Calculated properties

When an F atom (bonded to Ir of the surface) of the adsorbed product of the step WF6 → WF5* + F* on bare Ir(111) surface (adsorbed at an areal density of 0.98/nm²) is calculated with PBEsol ΔSCF on r2SCAN+rVV10 geometries (remark: its lab check passed, but had no case like this; the product may have lower forms), the F 1s core-level binding energy relative to EF (calibrated against one experimental peak) is 681.94 eV. When the aqueous cleavage of the Si-C bond of Si(OH)2F-CH2SiH3 (a cluster model of SiC or SiCO) by F⁻ with NH4⁺ (1 M pre-complexed etchant, +3 explicit H2O, associative route) is calculated with r2SCAN-D4/SMD//B3LYP-D4 (remark: this method missed its lab check; the change with temperature is unreliable), the log10 k (Eyring, per bond, k in s⁻¹, 80 °C, 1 M preassociated etchant) is -9.4. When a shorted parallel-plate capacitor made of (0001)-oriented WZ Al0.67Sc0.33N and (111)-oriented, titanium-terminated TiN electrodes (8 cation planes thick, ordered alloy with zigzag chains of the rarer cation, rock-salt TiN strained to fit the film, single domain, with Mg in place of all the outermost cations at its top interface, polarized toward the top interface) is calculated with RPBE on r2SCAN+rVV10 geometries (remark: the same calculation in HSE06 missed its lab check; the electrode is strained by up to 5.6%; an interface reacted), the electron Schottky barrier height with polarization pointing away from the interface is 0.45 eV, the Φn (P pointing toward the interface) is 1.06 eV, the hole barrier height for polarization directed away from the interface is 2.46 eV and the φBp at the interface where P points from the film into the electrode is 1.85 eV. When the reaction S(g) → S(surface) on initially bare Ru(10-10), after adsorbing 13.1 S per nm² (0.92 nm² cell) is calculated with r2SCAN+rVV10 (remark: this method missed its lab check; a rebuilt layer, which a real surface needn't reach; r2SCAN+rVV10's magnetism here may be an artefact), the avg. reaction energy, zero to current coverage is -4.91 eV. We ran r²SCAN on C on N's site next to a vacancy of Al in wurtzite AlN [P63mc] (net spin 1 μB at charge -1 and 0 μB at charge -2) (remark: one charge is never the lowest (negative U); such energies were too low in their lab check) and found that its classical (Franck-Condon) emission energy for radiative electron capture at charge -1 is 2.46 eV, its vertical optical ionization energy, electron to the conduction band, initial charge state -2 is 3.47 eV, its vertical photoluminescence energy for hole capture at charge -2 is 1.44 eV and its vertical hole photoionization energy of the defect in charge state -1 is 2.45 eV. We ran r2SCAN+rVV10 on r2SCAN geometries on cleavage on the (110) plane of VC [Fm-3m] (cut between atomic planes 1.47 Å apart, with V and C outermost on both sides) (remark: not checked against measurements; r2SCAN probably overstates the clean faces' magnetism) and found that its ideal cleavage strength (rigid separation, estimated at the opening where the r2SCAN stress peaks) is 55.1 GPa. When missing O atom with N added, near the boundary of amorphous Al2O3 on amorphous InGa3Zn2O8 (d_int = 5.2 Å (in a-Al2O3, from interface #1)) is calculated with HISS (remark: one site in one model; includes a wider rearrangement of the stack; the same calculation in HSE06 missed its lab check), the +3/+1 CTL referenced to the VBM of amorphous InGa3Zn2O8 is 2.42 eV and the +2/0 CTL referenced to the VBM of amorphous InGa3Zn2O8 is 2.31 eV. When Y migration by the vacancy mechanism in Ni2Al3 [P-3m1] (on Ni's site, paired with a vacancy of Ni) is calculated with optB86b-vdW on r2SCAN geometries (remark: not checked against measurements; the host rearranges differently round the pair and the lone vacancy; in the lowest pair an atom of Al has filled the Ni vacancy and left its own site empty), the vacancy–solute binding energy, positive for attraction is 1.44 eV. When Si on Hf's site next to Ti on Hf's site in HfSiO4 [I41/amd] (charge +1, spin 1/2, about C1 symmetry, nucleus: Si with 4 O at 1.56 to 1.68 Å, 1.68 Å from the atom with the most spin) is calculated with HSE, the N↑ − N↓ in the atom's Voronoi cell is -0.011 electrons, the integrated s spin density inside the atomic PAW sphere is -0.003 electrons, the PAW-sphere p spin population of the atom is -0.009 electrons and the d-projected spin magnetization within the atom's PAW sphere is -0.002 electrons. We ran r2SCAN on r2SCAN+rVV10 geometries on a substrate-free HfO2 film with a thickness of 8 cation layers, cut parallel to the (101) plane of the polar Pca21 crystal (bulk P along [001], H2O surface density of 3 per 36 Å² on each of the two faces) (remark: not checked against measurements; it may have no barrier to the lower form; sensitive to the arrangement of H; only metastable) and found that its E_vac(P+ face) − E_vac(P− face) is -2.81 eV. We ran r2SCAN with HSE06 band edges on Rh_Al in YAl3N4 [No. 8] (ordered alloy, 2a site coordinated by 4 N at an average distance of 1.95 Å, under the growth conditions most favorable for this defect, Δμ_Rh = -0.1 eV and Δμ_Al = -2.23 eV relative to the elemental phases) (remark: the host itself is unstable; the chemical potentials are unsure; not checked against measurements) and found that its defect formation energy ΔHD,q (q = +2, EF = EV) is 1.02 eV, its defect formation energy ΔHD,q (q = +1, EF = EV) is 1.78 eV, its defect formation energy ΔHD,q (q = 0, EF = EV) is 3.28 eV, its defect formation energy ΔHD,q (q = -1, EF = EV) is 5.61 eV, its defect formation energy ΔHD,q (q = -2, EF = EV) is 8.72 eV and its defect formation energy ΔHD,q (q = -3, EF = EV) is 12.45 eV. We ran ωB97M-V/SMD//B3LYP-D4 on the wet-etch step in which HF and H3O⁺ in water jointly break the Sc-N bond of the ScN cluster model ScF2(H2O)-NHSc(OH)2(H2O) (route starting with metal binding of the new group, in 1 M pre-associated etchant with 3 extra explicit solvent waters) (remark: this method missed its lab check; the metal has fewer neighbors than in many solids, so may react far more easily than its film; the metal may hold too few waters; ωB97M-V's barriers on metals are below measured ones; forms with a further bridge, which can be much lower, were left out) and found that its largest free energy barrier at 25 °C measured from the reactants or any preceding minimum is 59.0 kJ mol⁻¹ and its log10 k (Eyring, per bond, k in s⁻¹, 25 °C, 1 M preassociated etchant) is 2.5. We ran LAK on r2SCAN geometries on an In atom (bonded to 5 O; to 6 O without the defect; 2.38 Å from the defect) at an O vacancy holding one H (charge +1; as H on metal; the missing O was bonded to 1 In and 3 Zn; nearest metals Zn at 2.0 Å, Zn at 2.1 Å, In at 2.4 Å, Zn at 2.8 Å and Zn at 3.4 Å) in a-InZnO (In:Zn = 1:3) (remark: such values missed their lab check, which had only other elements; a learned potential made the glass) and found that its ¹¹⁵In NQCC (C_Q) is -322 MHz. We ran ωB97X-D3(BJ) on the product complex of the gas-phase abstraction TiBr4 + GeH3 → TiBr3 + GeH3Br (doublet) and found that its titanium–bromine distance for the bond that the reaction cleaves is 2.58 angstrom, its Ti-Br MBO (bond broken on reaction) is 0.52, its d(Ge–Br) for the bond formed by the reaction is 2.37 angstrom and its Mayer bond order for the germanium–bromine bond established in the course of the reaction is 0.79. When the reaction Si-O + H2 → Si-H + H-O of one molecule with one Si-O bond in a-SiO2 with a low mass density (a single typical 1.61 Å bond between the attacked Si (bound to 4 O) and the leaving O (bound to 2 Si, bond angle 125°)) is calculated with rev-vdW-DF2 on r2SCAN+rVV10 geometries (remark: barely checked against measurements; the glass is a bond-switching model; probably about 0.2 eV too low, to judge by coupled cluster on molecules; leaves out any barrier to the bond's final parting), the transition-state energy relative to the gas-phase molecule and pristine glass is 2.52 eV and the ΔE‡ relative to the molecule's lowest minimum beside the bond is 2.55 eV. We ran r2SCAN+rVV10//rev-vdW-DF2 on SiH3Cl* → SiH2Cl* + H* over Si-terminated tetragonal MoSi2(112) in the presence of 2.4 (CH3)3CN per nm² (surface cell area 1.65 nm²) (remark: the same calculation in rev-vdW-DF2 missed its lab check on clean surfaces' barriers) and found that its intrinsic activation energy of the surface step, from the adsorbed reactant is 0.56 eV, its reverse activation barrier from the separately adsorbed products is 1.59 eV and its transition-state energy relative to the gas-phase reactant is 0.22 eV. When N_C in cubic diamond (C) (total magnetization (μB): 1 for q = 0, 0 for q = -1) is calculated with r²SCAN (remark: such barriers missed their lab check, and real ones can be far lower), the classical electron capture barrier at charge 0 from the configuration coordinate diagram is 0.00 eV and the Marcus electron-capture barrier, q = 0 is 0.00 eV. When the reaction Si-H* + InCp → Si-In* + CpH (ligand exchange on a hydrogen-ended surface) on 2×1-reconstructed Si(100) surface with each dimer atom capped by a single hydrogen atom (1.18 nm² supercell) is calculated with r2SCAN+rVV10, the ZPVE correction to ΔE‡ referenced to the adsorbed reactants is -0.07 eV, the ΔZPE‡ relative to the separated reactants is -0.07 eV, the change in zero-point energy upon adsorption, before any reaction is 0.00 eV and the ΔZPVE from isolated reactants to isolated products is 0.06 eV. We ran r²SCAN on W on Ga's site with added H near the interface of amorphous Al2O3 on β-Ga2O3(-201) (2.3 Å on the β-Ga2O3 side of interface 1) (remark: one site in one model; the passivant doesn't stay bonded at the defect; its depth differs with its charge; not checked against measurements) and found that its passivation reaction energy (negative if exothermic) exchanging atoms with H2 molecules (Fermi level at mid-gap of β-Ga2O3) is -0.60 eV. We ran HSE06 on r2SCAN+rVV10 geometries on SnSSe (Se-Sn-S from the top) on SnSe2 in the AbC BcA stacking (sites labeled bottom to top, uppercase for anions and lowercase for cations, strained to the same lattice parameter) (remark: not checked against measurements) and found that its valence band maximum at 0.24 of the way from Γ to M relative to the upper vacuum level is -6.143 eV, its layer 1 character of the valence-band maximum (bottom layer = 1) is 100 %, its layer 2 character of the valence-band maximum (bottom layer = 1) is 0.00 %, its conduction band minimum at M relative to the top vacuum level is -5.053 eV, its proportion of the conduction-band-edge state localised in layer 1 from the bottom is 25 % and its proportion of the conduction-band-edge state localised in layer 2 from the bottom is 75 %. We ran HISS on O on N's site with added H near the interface of Al2SiO5 on GaN(0001) (4.1 Å inside GaN from interface 1, Al2SiO5/GaN on the (0001) Ga face) (remark: one site in one model; its depth differs with its charge; not checked against measurements) and found that its passivation reaction energy relative to H2 molecules, with the Fermi level at GaN midgap (negative if exothermic) is 0.60 eV. When Ti_i in InAlP2 [No. 115] is calculated with DD-RSH-CAM, the nearest-neighbour Ti–P distance, charge state +3 is 2.41 angstrom, the nearest-neighbour Ti–P distance, charge state +2 is 2.43 angstrom and the nearest-neighbour Ti–Al distance, charge state +1 is 2.63 angstrom. We ran HISS on Ta on Ga's site in zinc-blende GaAs [F-43m] (net spin 0 μB at charge +2 and 1 μB at charge +1) and found that its generalised configuration coordinate offset ΔQ between the +2 and +1 charge states is 1.44 amu^½ Å and its largest single-atom relaxation between charge states +2 and +1 is 0.05 angstrom. We ran transition-state theory on r2SCAN+rVV10 on a single Ni adatom at an A step (with a square microfacet) of Au(111) (remark: this method missed its lab check on barriers; only a scale, as the barrier is under 3 kT) and found that its per-path rate constant for adatom hopping on the terrace at 400 °C is 1.2e+11 s⁻¹. When hydrolytic Si–N scission mediated by aqueous NH3 in a Si(NH2)(OH)2-N(SiH3)2 cluster representing silicon nitride (microsolvated by 3 extra waters, 1 mol/L etchant, associative route) is calculated with ωB97M-V/C-PCM//B3LYP-D4 (remark: this method missed its lab check), the relative free energy of the product complex (PC) at 25 °C, with the sum of the isolated reactants set to zero is -14.9 kJ mol⁻¹. When an In atom (bonded to 6 O at 2.13 to 2.32 Å) in amorphous In2O3 (defect-free, quenched sample 6) is calculated with r2SCAN with semicore states (remark: such values missed their lab check, which had only other elements; a learned potential made the glass), the ¹¹⁵In NQCC (C_Q) is 117 MHz. We ran r²SCAN on a Ga atom (bonded to 4 O; 2.73 Å from the defect) at interstitial H (charge -1; as a hydroxyl; nearest metals Ga at 2.4 Å, Ga at 2.6 Å, In at 2.6 Å, Ga at 2.7 Å and In at 3.0 Å) in a-InGaO (In:Ga = 1:2) (remark: not checked against measurements; a learned potential made the glass; metals trap two of the electrons, and in HSE06 such forms are almost never as stable as charge +1; without the cell's charged background, about 0.2 eV higher per unit of positive charge; with the core hole its sign may differ) and found that its initial-state chemical shift of the Ga 1s binding energy from its mean in the defect-free film is 0.03 eV and its initial-state Ga 1s core-level shift (CLS) from the same atom's binding energy in the pristine structure is -0.14 eV. When an extra Ni atom in amorphous SiOCN with 11% H (charge 0, mean over cells' lowest sites) is calculated with DD-PBE0 on r2SCAN geometries (remark: not checked against measurements; the glass is a bond-switching model), the solution energy relative to a free Ni atom is -1.78 eV. When one N2 molecule in amorphous As2Se3 (at one cell's bottleneck, centred 2.44 Å from the nearest atom of the undisturbed glass, closest contact N to Se 2.86 Å) is calculated with r2SCAN+rVV10 (remark: a learned potential made the glass; the top is approximate, as no saddle converged), the hopping distance for the barrier crossing is 2.2 angstrom, the largest net atomic displacement in the glass network on barrier crossing is 0.7 angstrom, the barrier height of that single hop above the higher of its two minima, at coarser numerical settings is 0.03 eV and the ETS − E(deeper site) for that single hop at coarser settings is 0.15 eV. When an O atom (bonded to 4 Zn; 3.42 Å from the defect) at an O vacancy holding two H (charge 0; as two H on metals; the missing O was bonded to 1 Ga and 3 Zn; nearest metals Zn at 1.6 Å, Ga at 2.0 Å, Zn at 2.2 Å, Zn at 2.3 Å and Ga at 3.3 Å) in amorphous Ga-Zn oxide (Ga:Zn = 1:5) is calculated with r²SCAN (remark: such values missed their lab check; a learned potential made the glass), the C_Q(¹⁷O) is 1.70 MHz and the ηQ is 0.80. When a Si vacancy near the interface of pseudomorphic Si on Si0.75Ge0.25(001) (7.6 Å into the Si0.75Ge0.25 from interface 1, at a site bonded to 1 Ge + 3 Si) is calculated with HSE (remark: one site in one model; a broken-symmetry spin state; this method missed its lab check), the vertical CTL from q = +1 to q = 0 with respect to the Si0.75Ge0.25 VBM is 0.15 eV, the relaxation energy after the vertical transition from charge +1 to 0 is 0.13 eV, the vertical CTL from q = 0 to q = +1 with respect to the Si0.75Ge0.25 VBM is -0.06 eV, the relaxation energy after the vertical transition from charge 0 to +1 is 0.08 eV and the mass-weighted structural difference between the equilibrium geometries in charge states +1 and 0 is 2.0 amu^½ Å. When the H_i-Va_Zn complex in ZnTe [No. 216] (minimum-energy configuration at every charge state) is calculated with r²SCAN (remark: not checked against measurements), the algebraically smallest eigenvalue of Pij, the elastic dipole tensor, in the 0 charge state (positive if the crystal expands) is -4.6 eV, the median of the three elastic dipole tensor eigenvalues for the defect with charge 0 (positive when the crystal tends to expand) is -1.1 eV and the P1 in the 0 charge state (elastic dipole principal values ordered P1 ≥ P2 ≥ P3, positive for dilatation of the crystal) is -0.5 eV.